Compound & Space group & Case & Functional & Remark & Result \\
\hline
Ga-Zn-O in the amorphous phase (Ga:Zn at. ratio 1:2) & - & O atom (neighbours Ga at 1.84 Å (which has 4 O), Zn at 1.96 Å (4 O), Zn at 2.01 Å (4 O); H at 2.17 Å; 2.17 Å from the defect) at interstitial H (charge 0; as H on metal; nearest metals Zn at 1.8 Å, Zn at 2.3 Å, Zn at 2.4 Å, Ga at 2.7 Å and Ga at 2.8 Å) & r²SCAN & a learned potential made the glass; the structure isn't a minimum in HSE06; this form is never the stable one in HSE06 & contact hyperfine parameter for O-17 -63.0 MHz; smallest-magnitude principal value of the ¹⁷O hyperfine tensor -30.0 MHz; intermediate-magnitude principal value of the ¹⁷O hyperfine tensor -30.0 MHz; ¹⁷O hyperfine principal value (largest in magnitude) -129 MHz \\
InGaZnO₄ (amorphous, quench rate = 270 K/ps) & - & O atom (bonded to 1 In and 2 Ga; 2.88 Å from the defect) at an O vacancy (charge 0; the missing O was bonded to 2 In, 1 Ga and 1 Zn; nearest metals Ga at 1.5 Å, Zn at 2.2 Å, In at 2.3 Å, In at 2.8 Å and Ga at 3.3 Å) & r²SCAN & such values missed their lab check; a learned potential made the glass & ¹⁷O quadrupolar coupling constant C_Q 5.95 MHz; EFG asymmetry parameter η 0.34 \\
a-InGaZnO (In:Ga:Zn = 2:1:1) & - & O atom (bonded to 3 In and 1 Zn at 1.92 to 2.28 Å), defect-free, quenched sample 1 & r²SCAN & such values missed their lab check; a learned potential made the glass & ¹⁷O quadrupolar coupling constant C_Q 1.78 MHz; EFG asymmetry parameter η 0.56 \\
CsCl-type RuAl(110) / about 10 Å of melt-quenched TaN / CsCl-type RuAl(110) junction & - & the lowest in energy of 3 small samples, listed from the bottom up, close-packed rows parallel & LAK + Landauer transport & the same calculation in r2SCAN missed its lab check on sharp joins of pure metals; a learned potential made the glass & RA 6.42 fΩ m²; R̄ 89.7 %; Landauer G/A 0.1397 ×10¹⁵ S/m² \\
SiCl₄* dissociation into SiCl₃* and Cl* on the Si-terminated (112) surface of tetragonal MoSi₂ with 7.3 preadsorbed N atoms per nm² & - & 1.24 nm² cell & RPBE//rev-vdW-DF2 & the layer has a lower arrangement that the search missed; the surface itself rearranges; may include a further rebuilding of the surface & apparent activation barrier, referenced to the gas-phase reactant 1.31 eV; E_TS(covered) − E_TS(clean), both relative to the gas phase -0.04 eV \\
NH₂/NH-terminated amorphous Si₃N₄ (4.3 NH₂/nm², 4.3 NH/nm²) & - & reaction N-H* + Hf(OtBu)4 → N-Hf(OtBu)3* + tBuOH (Hf(OtBu)4 = tetrakis(tert-butoxo)hafnium) at a full inhibitor layer of acetic acid (bound by AcOH + NH2* → C2H3O2* + NH3; 4.3 per nm²), less one molecule per cell,, 1.16 nm² cell & ωB97M-V//r²SCAN+rVV10 & not checked against measurements; its edge-sharing tetrahedra may be unusually reactive; one patch of a glass that a learned potential made; the slab has a lower form & apparent activation energy relative to the separated reactants 0.60 eV; ΔE_TS, inhibited minus uninhibited surface, each at its best site 1.68 eV; reaction energy from the separated reactants to the adsorbed products 0.37 eV; reaction energy including product desorption, relative to the separated reactants 0.40 eV \\
amorphous In-Ga-Zn oxide (In:Ga:Zn = 2:1:2) & - & Zn atom (with a share of the trapped electrons; neighbours O at 1.92, 1.98 and 2.07 Å; nearest metal In at 2.62 Å; 4.04 Å from the defect) at interstitial H (charge -1; as a hydroxyl; nearest metals Zn at 2.4 Å, Zn at 2.4 Å, Zn at 2.6 Å, In at 2.9 Å and In at 3.0 Å) & r²SCAN ΔSCF & not checked against measurements; a learned potential made the glass; it may ionize in a larger cell; metals trap two of the electrons, and in HSE06 such forms are almost never as stable as charge +1; includes a lasting rearrangement of the glass; without the cell's charged background, about 0.2 eV higher per unit of positive charge & zinc 2p core-level binding energy minus its mean value in the film without defects -0.74 eV \\
wurtzite Al₀.₆₇Sc₀.₃₃N with Hf on 4.17% of the cation sites and C on 4.17% of the anion sites & - & stress-free, one quasi-random Al30Sc16Hf2C2N46 cell & r²SCAN+rVV10 & - & (Z*_11 + Z*_22)/2 of Al, mean, with axis 3 along c 2.65 e; average Born effective charge of Al along the c axis 2.73 e; (Z*_11 + Z*_22)/2 of Sc, mean, with axis 3 along c 3.03 e; average Born effective charge of Sc along the c axis 3.36 e; (Z*_11 + Z*_22)/2 of Hf, mean, with axis 3 along c 3.39 e; average Born effective charge of Hf along the c axis 4.44 e \\
cubic rhodium & Fm3̄m, No. 225 & [010] step on the (100) surface, unreconstructed, one layer high, from the vicinal (301) surface with terraces 5.7 Å wide, for the Rh atom with 8 neighbours within 3.20 Å & PBEsol & - & displacement Δz from the ideal bulk site along the outward normal of the vicinal surface -0.10 Å; mean bond strain with respect to the bulk crystal -1.5 %; centre of the occupied d band (ε_d − E_F) -2.47 eV \\
hydroxylated bixbyite In2O3(111), with 3.4 bridging OH per nm² & - & band of the O-H stretch of weakly hydrogen-bonded OH bonded to three In (the lower in wavenumber of 2 such; one mode per cell) at the reacting site after the step O-H* + HfCl4 → O-HfCl3* + HCl, 1.8 nm² cell & rev-vdW-DF2 & the product may have lower forms & mean bond length ⟨r⟩ of the stretching bonds 0.988 Å \\
gaseous InMe(OH)⁻ & - & singlet, anion of: hydroxo(methyl)indium & ωB97X-D3(BJ) & - & In-C internuclear distance 2.300 Å; In-O internuclear distance 2.124 Å; C-In-O bond angle 92 deg \\
wet-etch step in which HCl in water breaks the In-As bond of the InAs cluster model In(OH)₂(H₂O)-AsH₂ & - & 3 further explicit waters, etchant at 1 mol/L, its parts already together, a path on which the metal first binds the new group & r²SCAN-D4/SMD//B3LYP-D4 & this method missed its lab check; the change with temperature is unreliable; the metal has fewer neighbors than in many solids, so may react far more easily than its film; the metal may hold too few waters; ωB97M-V's barriers on metals are below measured ones & log10 of the Eyring rate constant per bond (s⁻¹) at 80 °C and 1 M preassociated etchant -0.6 \\